Relaxed structures from a DFT study of a free-standing (110) film of 8 cation layers cut from monoclinic (P21/c) ZrO2; with 5 H2O taken up on each face per 39 Å² cell

They can include metastable forms, forms that only their symmetry keeps from distorting, and reference structures, such as a clean host or a free molecule. Many lattices were held, and may come from another functional. Learned potentials proposed many of the starting structures, and made any amorphous part.

A film (20 H, 42 O and 16 Zr atoms), relaxed in r2SCAN+rVV10:
78
Lattice="5.2913 0 0 -0.8144 7.2829 0 0 0 34.5" pbc="T T F"
H 4.221 1.569 7.001
O 3.69 0.889 7.422
H 2.903 1.342 7.79
H 4.436 0.227 8.826
O 1.605 1.81 8.855
H 0.367 4.749 9.017
H 1.197 2.672 9.099
H 0.977 1.12 9.158
H 3.595 5.538 9.604
O 4.082 7.143 9.617
H 2.384 4.45 9.738
O 3.387 4.563 9.746
O 0.784 4.3 9.761
H 2.65 1.968 10.267
H 1.492 6.089 10.558
O 3.202 2.12 11.074
O 1.79 6.659 11.283
O 0.465 2.003 11.412
Zr 4.685 3.792 11.392
Zr 4.589 0.325 11.606
O 4.543 5.771 12.008
O 1.155 4.127 12.562
Zr 1.935 2.234 12.927
O 3.764 3.355 13.23
Zr 1.063 6.067 13.197
O 0.673 0.528 13.421
O 3.313 0.487 13.367
O 2.372 5.6 14.803
O 1.88 2.724 14.925
O -0.276 5.511 14.861
Zr 4.596 0.03 15.06
Zr 3.714 3.841 15.231
O 4.534 2.001 15.627
O 1.113 0.302 16.233
Zr 1.134 5.733 16.602
Zr 1.071 2.283 16.783
O 2.948 6.888 16.905
O 2.49 4 17.043
O -0.159 4.064 16.992
O 2.361 1.831 18.442
O 5.013 1.766 18.498
O 1.091 6.226 18.584
Zr 3.781 3.549 18.703
Zr 3.719 0.097 18.89
O 3.742 5.532 19.253
O 0.313 3.829 19.868
Zr 1.139 1.991 20.251
Zr 0.258 5.804 20.43
O 5.131 0.32 20.636
O 2.963 3.115 20.553
O 2.482 0.233 20.685
O 4.181 5.301 22.069
O 1.537 5.354 22.124
O 1.1 2.468 22.261
Zr 2.973 7.048 22.302
Zr 2.935 3.595 22.562
O 3.703 1.708 22.907
O 0.274 0.042 23.529
Zr 0.269 5.497 23.88
Zr 0.195 2.046 24.077
O 4.387 3.828 24.098
O 2.214 6.481 24.211
O 1.68 3.744 24.375
H 2.498 6.979 24.988
H 2.196 3.949 25.186
O 1.385 1.453 25.711
O 3.959 1.478 25.732
H 2.949 1.559 25.678
O 0.096 5.753 25.949
H 1.149 0.549 25.986
H 0.931 5.737 26.442
H 4.246 2.001 26.515
H 3.69 5.241 26.487
O 2.805 4.864 26.69
H 0.05 3.991 26.858
H 0.738 2.615 26.991
O 0.035 3.172 27.385
H 2.936 4.357 27.499
